Formula & Space group & Method & Result \\
\hline
CaIr3Si2 & No. 74 & DFT (r2SCAN) & volume per atom 16.1 Å3/atom \\
B2 TiOs & No. 221 & DFT (r2SCAN) & crystallographic density Dx 13.52 g cm⁻³; decomposition energy ΔEd (compound minus competing phases) -276 meV per atom; crystal binding energy relative to isolated atoms 7.21 eV/atom; density of states at the Fermi level 0.16 per eV per atom \\
monoclinic double perovskite La2MnFeO6 & - & r²SCAN+U & energetic preference for ferromagnetism over the lowest-lying alternative ordering -84 meV per magnetic atom \\
Ba2VSi2O7Te & No. 32 & r²SCAN+U & magnetic moment 0.00 μ_B/atom \\